Simulation summary

Q: What does harmonic transition-state theory on rev-vdW-DF2 give for the surface step CH3N(CH2)CH2* → CH2NCH2* + CH3* on aluminum/copper-terminated η2-CuAl(001), cell axes b < c < a (remark: this method missed its lab check on barriers; a stray imaginary mode, so a lower structure may lie near)?
A: The log10 kf(200 °C) in s⁻¹ is -3.8, the log10 kf(300 °C) in s⁻¹ is -0.6, the log10 kf(400 °C) in s⁻¹ is 1.7 and the log10 kb (s⁻¹ per site, unit coverages) at 300 °C is -5.8.

Q: What does PBEsol on r²SCAN geometries give for vacancy-mediated migration of Ga in W2C (P-31m) (occupying the W lattice site, associated with a missing W atom) (remark: not checked against measurements)?
A: The solute–vacancy binding energy (positive = attractive) is 0.65 eV.

Q: What does optB86b-vdW on r²SCAN geometries give for vacancy-mediated migration of Na in NbB2 (P6/mmm) (occupying the Nb lattice site, associated with a missing Nb atom) (remark: not checked against measurements; activation energies built on it missed their lab check)?
A: The barrier to migration parallel to the (001) plane is 6.26 eV, the upper bound on the migration barrier for three-dimensional diffusion is 8.67 eV and the highest transition-state energy among the impurity hops, referenced to the ground-state impurity–vacancy complex is 3.09 eV.

Task: estimate the ωB97M-V//r²SCAN+rVV10 result for the reaction OH* + H2O2 → OOH* + H2O (surface group's replacement) on hydroxylated hexagonal La2O3(0001) at a coverage of 10.0 OH per nm² (in-plane supercell area 1.20 nm²) (remark: not checked against measurements).
Answer: E_ads before reaction (negative = bound) -1.20 eV and reaction energy ΔE, separated reactants → separated products, at the most favorable site found -0.48 eV